First-principles data

La2PdZn3Ga4 (P-4m2); DFT (r2SCAN); reflectance at a wavelength of 450 nm: 54 %; reflectance at a wavelength of 550 nm: 58 %; reflectance at a wavelength of 633 nm: 60 %; reflectance at a wavelength of 650 nm: 60 %
Al2Nb3Hf3 (#47); DFT (r2SCAN); reflectance at a wavelength of 450 nm: 55 %; reflectance at a wavelength of 550 nm: 56 %; reflectance at a wavelength of 633 nm: 57 %; reflectance at a wavelength of 650 nm: 57 %
CrWV2 (#225); DFT (r2SCAN); reflectance at a wavelength of 450 nm: 57 %; reflectance at a wavelength of 550 nm: 58 %; reflectance at a wavelength of 633 nm: 58 %; reflectance at a wavelength of 650 nm: 58 %
Mg8Cu2Zn (Immm); DFT (r2SCAN); reflectance at a wavelength of 450 nm: 82 %; reflectance at a wavelength of 550 nm: 80 %; reflectance at a wavelength of 633 nm: 80 %; reflectance at a wavelength of 650 nm: 79 %
GaIrHfSc (#99); DFT (r2SCAN); reflectance at a wavelength of 450 nm: 49 %; reflectance at a wavelength of 550 nm: 50 %; reflectance at a wavelength of 633 nm: 55 %; reflectance at a wavelength of 650 nm: 56 %
Zn2Pd2Ba (#139); DFT (r2SCAN); reflectance at a wavelength of 450 nm: 50 %; reflectance at a wavelength of 550 nm: 58 %; reflectance at a wavelength of 633 nm: 54 %; reflectance at a wavelength of 650 nm: 54 %
Zr4SiN2 (#63); DFT (r2SCAN); reflectance at a wavelength of 450 nm: 43 %; reflectance at a wavelength of 550 nm: 51 %; reflectance at a wavelength of 633 nm: 54 %; reflectance at a wavelength of 650 nm: 54 %
CsCl-type RuV; DFT (r2SCAN); reflectance at a wavelength of 450 nm: 64 %; reflectance at a wavelength of 550 nm: 57 %; reflectance at a wavelength of 633 nm: 59 %; reflectance at a wavelength of 650 nm: 58 %